FeNi2LiAl2 (Pm) was studied in MACE-MPA-0 (machine-learned potential), where its average volume per atom equals 11.9 A^3/atom.
The (010) facet of ordered Hf0.5Ti0.5Se2 (Pc) (12.9 Å film) was studied in DFT (PBEsol), where its γ_surf equals 0.96 J/m2.
Bi substituting for Si in beta-MoSi2 (P6222) (1 in 18) was studied in TPSS (remark: doubtful: it includes the strain energy of another functional's geometry), where its substitution energy E_sub equals 4.63 eV.
Within optB88-vdW, the Ti_Zr (q = 0) defect in ZrTi2N3 (P-3m1) (24-atom cell) is found to have a DOS within ~0.4 eV of E_F of 0.422 states/eV per atom.